compound, system, functional, remark, result
"bare NiSi(010), in the setting Pnma, whose b is the shortest axis", "surface Ni atom (bonded to 6 Si, and to Si of the adsorbate; 1.3 Å below the adsorbate-free surface's top heavy atom) beside reacted SiH2 (split into SiH (on Ni and Si) and H (on Ni)), coverage 0.89 per nm²", PBEsol ΔSCF on r²SCAN+rVV10 geometries, "its lab check passed, but had no case like this; the thin slab distorts; the surface is metastable, as it has a lower form; other products may be lower", nickel 2p3/2 core-electron binding energy shift (ΔCEBE) from the same level in the substrate -0.31 eV
clean Ni(100), surface Ni atom (bonded to 8 Ni; level with the surface's top heavy atom; one of 16 alike), RPBE ΔSCF on r²SCAN+rVV10 geometries, about the mean of a spin-split line, nickel 2p3/2 core-electron binding energy shift (ΔCEBE) from the same level in the substrate -0.57 eV
gaseous bis(1-dimethylamino-2-methyl-2-propoxo)nickel (Ni(dmamp)2), "Ni atom (bonded to 2 O and 2 N), isolated molecule", r²SCAN ΔSCF on r²SCAN+rVV10 geometries, "its lab check passed, but lacked some of these elements; functionals disagree widely; less sure for a transition metal in a compound", XPS chemical shift of Ni 2p3/2 vs. Ni bonded to 4 C in Ni(CO)4(g) -2.82 eV; initial-state contribution to the nickel 2p3/2 chemical shift from nickel with 4 bonded carbon neighbours in Ni(CO)4 vapour -3.61 eV; core-hole screening part of the Ni 2p3/2 CLS relative to Ni coordinated to 4 C in an isolated Ni(CO)4 molecule 0.79 eV
gaseous tetrakis(trifluorophosphine)nickel (Ni(PF3)4), "Ni atom (bonded to 4 P), isolated molecule", r²SCAN ΔSCF on r²SCAN+rVV10 geometries, "its lab check passed, but lacked some of these elements; less sure for a transition metal in a compound", XPS chemical shift of Ni 2p3/2 vs. Ni bonded to 4 C in Ni(CO)4(g) 0.22 eV; initial-state contribution to the nickel 2p3/2 chemical shift from nickel with 4 bonded carbon neighbours in Ni(CO)4 vapour -0.01 eV; core-hole screening part of the Ni 2p3/2 CLS relative to Ni coordinated to 4 C in an isolated Ni(CO)4 molecule 0.23 eV